Computed values

compound, system, functional, remark, result
reaction CHCHC* → C2H2* + C* on Si-terminated hexagonal MoSi2(10-11), -, harmonic transition-state theory on RPBE//rev-vdW-DF2, "the saddle has no imaginary mode on a rigid slab; the barrier may be too low, as DFT didn't follow the whole path", "log10(k_1/s⁻¹), forward step, T = 200 °C -5.2; log10(k_1/s⁻¹), forward step, T = 300 °C -1.9; log10(k_1/s⁻¹), forward step, T = 400 °C 0.4; 300 °C reverse rate constant per site at unit coverages, log10(k/s⁻¹) -1.0"
step Ni(CH₃CH(CH₂)NC(CH₃)NCH(CH₃)CH₃)* → Ni* + CH₃CH(CH₂)NC(CH₃)NCH(CH₃)CH₃* on the Al/Ni-terminated NiAl(110) surface, -, harmonic transition-state theory on rev-vdW-DF2, this method missed its lab check on barriers; the saddle has no imaginary mode on a rigid slab, "log10(k_1/s⁻¹), forward step, T = 200 °C 7.8; log10(k_1/s⁻¹), forward step, T = 300 °C 8.6; log10(k_1/s⁻¹), forward step, T = 400 °C 9.2; 300 °C reverse rate constant per site at unit coverages, log10(k/s⁻¹) 10.2"
reaction Mo((CH3)3CN)2Cl2* → Mo(CH3C(CH2)(CH3)N)((CH3)3CN)Cl2* + H* on Mo(110) precovered with 6.8 N per nm², lateral cell area: 1.75 nm², harmonic transition-state theory on rev-vdW-DF2, "this method missed its lab check on clean surfaces' barriers; the surface itself rearranges; the layer rearranges into a higher form than its reference, and a lower one may exist; it may split as it lands", "log10(k_1/s⁻¹), forward step, T = 200 °C 3.1; log10(k_1/s⁻¹), forward step, T = 300 °C 4.7; log10(k_1/s⁻¹), forward step, T = 400 °C 5.9"
surface step CH₃NC(CH₃)NCH₂* + O* → CH₃NC(CH₃)NCH* + OH* on the (101̄1) face of ruthenium, -, harmonic transition-state theory on r²SCAN+rVV10//rev-vdW-DF2, the same calculation in rev-vdW-DF2 missed its lab check on barriers, "log10 of the forward rate constant in site⁻¹ s⁻¹ at 200 °C and unit coverages -0.4; log10 of the forward rate constant in site⁻¹ s⁻¹ at 300 °C and unit coverages 2.1; log10 of the forward rate constant in site⁻¹ s⁻¹ at 400 °C and unit coverages 3.8; 300 °C reverse rate constant per site at unit coverages, log10(k/s⁻¹) 2.1"
Rh(C₂H₄)₂* → Rh(C₂H₄)* + C₂H₄* on Rh(111), -, harmonic transition-state theory on optB88-vdW//rev-vdW-DF2, the same calculation in rev-vdW-DF2 missed its lab check on barriers, "log10(k_1/s⁻¹), forward step, T = 200 °C 11.2; log10(k_1/s⁻¹), forward step, T = 300 °C 11.3; log10(k_1/s⁻¹), forward step, T = 400 °C 11.4; 300 °C reverse rate constant per site at unit coverages, log10(k/s⁻¹) 10.0"
elementary step Si₂H₆* + * → SiH₃SiH₂* + H* on Cu(111), -, harmonic transition-state theory on rev-vdW-DF2, this method missed its lab check on barriers; an adsorbate has partly split; it probably has a faster way to split, "log10(k_1/s⁻¹), forward step, T = 200 °C 12.6; log10(k_1/s⁻¹), forward step, T = 300 °C 12.8; log10(k_1/s⁻¹), forward step, T = 400 °C 12.9"
CH₂CCH* → CH₂* + CHC* over the Si-terminated (011) facet of IrSi (b < a < c), -, harmonic transition-state theory on rev-vdW-DF2, this method missed its lab check on barriers, "log10(k_1/s⁻¹), forward step, T = 200 °C -0.7; log10(k_1/s⁻¹), forward step, T = 300 °C 1.8; log10(k_1/s⁻¹), forward step, T = 400 °C 3.5; 300 °C reverse rate constant per site at unit coverages, log10(k/s⁻¹) 5.1"
reaction Co(EtCp)* + O* → Co* + cyclo[C(CH2CH3)(O)CHCHCHCH]* on Co(0001), -, harmonic transition-state theory on RPBE//rev-vdW-DF2, "a lower path, on which other bonds change too, may exist", "log10 of the forward rate constant in site⁻¹ s⁻¹ at 200 °C and unit coverages -15.9; log10 of the forward rate constant in site⁻¹ s⁻¹ at 300 °C and unit coverages -11.0; log10 of the forward rate constant in site⁻¹ s⁻¹ at 400 °C and unit coverages -7.5; 300 °C reverse rate constant per site at unit coverages, log10(k/s⁻¹) 5.5"
the reaction CH3NC(CH3)NCH2* → CH3NC(CH3)NCH* + H* on Al-terminated RuAl(100), -, harmonic transition-state theory on rev-vdW-DF2, this method missed its lab check on barriers, "log10(k_1/s⁻¹), forward step, T = 200 °C -0.6; log10(k_1/s⁻¹), forward step, T = 300 °C 1.9; log10(k_1/s⁻¹), forward step, T = 400 °C 3.6; 300 °C reverse rate constant per site at unit coverages, log10(k/s⁻¹) 8.5; log10 of the reaction probability per incident gas molecule at 300 °C 0.0"
the reaction CH2CH2I* → CH2CHI* + H* on Ni(111), -, harmonic transition-state theory on r²SCAN+rVV10//rev-vdW-DF2, "the same calculation in rev-vdW-DF2 missed its lab check on barriers; the path may rise further; only an estimate, as no saddle converged; a reactant or product has no intact minimum; further bonds break past the saddle", "log10(k_1/s⁻¹), forward step, T = 200 °C 11.8; log10(k_1/s⁻¹), forward step, T = 300 °C 11.9; log10(k_1/s⁻¹), forward step, T = 400 °C 11.9"
reaction Si(CH3)(N(C(CH3)(NCH3))(CH3))* → Me-amd* + SiCH3* on Ir(111), "Me-amd: N,N'-dimethylacetamidinate", harmonic transition-state theory on RPBE//rev-vdW-DF2, -, "log10(k_1/s⁻¹), forward step, T = 200 °C 11.1; log10(k_1/s⁻¹), forward step, T = 300 °C 11.5; log10(k_1/s⁻¹), forward step, T = 400 °C 11.7; 300 °C reverse rate constant per site at unit coverages, log10(k/s⁻¹) 5.1"
reaction Al(N(CH3)2)3* + Ti(N(CH3)2)2Cl2* → Al(N(CH3)2)3Cl* + Ti(N(CH3)2)2Cl* on Al-terminated Al3Ti(110), -, harmonic transition-state theory on rev-vdW-DF2, "this method missed its lab check on barriers; close to its periodic image, so may depend on the cell's size; a much lower path may exist", "log10 of the forward rate constant in site⁻¹ s⁻¹ at 200 °C and unit coverages -1.5; log10 of the forward rate constant in site⁻¹ s⁻¹ at 300 °C and unit coverages 1.2; log10 of the forward rate constant in site⁻¹ s⁻¹ at 400 °C and unit coverages 3.1; 300 °C reverse rate constant per site at unit coverages, log10(k/s⁻¹) 3.5"